{"compound": "triclinic ThSe2Br2", "space_group": "#2", "method": "AMSET (on r²SCAN's bands)", "mobility of electrons in the cell [cm²/(V s)]": 2.2, "mobility of holes in the cell [cm²/(V s)]": 0.9}
{"compound": "tetragonal Al2SiTe", "space_group": "#122", "method": "AMSET (on r²SCAN's bands)", "mobility of electrons in the cell [cm²/(V s)]": 248.2, "mobility of holes in the cell [cm²/(V s)]": 207.8}
{"compound": "monoclinic Tl4GeS4", "space_group": "#9", "method": "AMSET (on r²SCAN's bands)", "remark": "without piezoelectric scattering", "mobility of electrons in the cell [cm²/(V s)]": 5.4, "mobility of holes in the cell [cm²/(V s)]": 2.2}
{"compound": "orthorhombic Ag3AsS4", "space_group": "#31", "method": "AMSET (on r²SCAN's bands)", "mobility of electrons in the cell [cm²/(V s)]": 171.0, "mobility of holes in the cell [cm²/(V s)]": 7.3}
{"compound": "cubic ZnBe3Te4", "space_group": "#215", "method": "AMSET (on r²SCAN's bands)", "mobility of electrons in the cell [cm²/(V s)]": 271.9, "mobility of holes in the cell [cm²/(V s)]": 191.2}
{"compound": "cubic PtGeTe", "space_group": "#198", "method": "AMSET (on r²SCAN's bands)", "mobility of electrons in the cell [cm²/(V s)]": 183.3, "mobility of holes in the cell [cm²/(V s)]": 949.8}
{"compound": "rhombohedral Sc3InS6", "space_group": "#146", "method": "AMSET (on r²SCAN's bands)", "mobility of electrons in the cell [cm²/(V s)]": 25.0, "mobility of holes in the cell [cm²/(V s)]": 33.8}
{"compound": "tetragonal Nd2MgZnAs2O2", "space_group": "#115", "method": "AMSET (on r²SCAN's bands)", "mobility of electrons in the cell [cm²/(V s)]": 63.7, "mobility of holes in the cell [cm²/(V s)]": 27.3}
{"compound": "Na2PdS2", "space_group": "Cmc21", "method": "AMSET (on r²SCAN's bands)", "mobility of electrons in the cell [cm²/(V s)]": 16.9, "mobility of holes in the cell [cm²/(V s)]": 4.4}
{"compound": "tetragonal NdMgAsO", "space_group": "#129", "method": "AMSET (on r²SCAN's bands)", "mobility of electrons in the cell [cm²/(V s)]": 39.1, "mobility of holes in the cell [cm²/(V s)]": 14.3}
{"compound": "monoclinic SnGe2O6", "space_group": "#15", "method": "AMSET (on r²SCAN's bands)", "mobility of electrons in the cell [cm²/(V s)]": 82.4, "mobility of holes in the cell [cm²/(V s)]": 2.5}
{"compound": "monoclinic Li2SnS3", "space_group": "#15", "method": "AMSET (on r²SCAN's bands)", "mobility of electrons in the cell [cm²/(V s)]": 16.0, "mobility of holes in the cell [cm²/(V s)]": 14.4}
{"compound": "cubic Ga4GeS4", "space_group": "#205", "method": "AMSET (on r²SCAN's bands)", "mobility of electrons in the cell [cm²/(V s)]": 543.2, "mobility of holes in the cell [cm²/(V s)]": 47.2}
{"compound": "orthorhombic Bi2InSe4I", "space_group": "#63", "system": "light: 638, lifetime: 1, gap: HSE06, bands: semilocal", "method": "AMSET (on r²SCAN's bands)", "mobility of electrons in the cell [cm²/(V s)]": 41.8, "mobility of holes in the cell [cm²/(V s)]": 4.2}
{"compound": "chalcopyrite CdSnP2", "space_group": "#122", "system": "light: sun, lifetime: 1, gap: G0W0, bands: semilocal", "method": "AMSET (on r²SCAN's bands)", "mobility of electrons in the cell [cm²/(V s)]": 3276.7, "mobility of holes in the cell [cm²/(V s)]": 229.3}
{"compound": "orthorhombic Cs2ZrSe3", "space_group": "#63", "method": "AMSET (on r²SCAN's bands)", "mobility of electrons in the cell [cm²/(V s)]": 6.6, "mobility of holes in the cell [cm²/(V s)]": 8.9}